{"formula": "CoPd2", "sg": "Immm", "case": "(001) surface, 12.1 Å film", "xc": "r2SCAN", "vacuum work function [eV]": 4.38}
{"formula": "SrCa2Zn2", "sg": "I4/mmm", "case": "(100) surface, 9.8 Å film", "xc": "r2SCAN", "vacuum work function [eV]": 2.73}
{"formula": "MgGa2", "sg": "I4/mmm", "case": "(110) surface, 8.6 Å film", "xc": "r2SCAN", "remark": "doubtful", "vacuum work function [eV]": 3.81}
{"formula": "(010) Rb2TiF5 surface", "sg": "Immm, no. 71", "case": "15.8 Å film", "xc": "SCAN+rVV10", "vacuum work function [eV]": 2.51}